Simulation summary

formula	space group	method	volume [Å³ per atom]
SrCaC4N4S4	C2	HSE06	18.8
SrBaAgBi intermetallic	F-43m	SCAN	34.3
MgYNi2Bi2 intermetallic	P-3m1	r²SCAN	20.2
LiCuInAlTe2S2	P1	revPBE0	25.4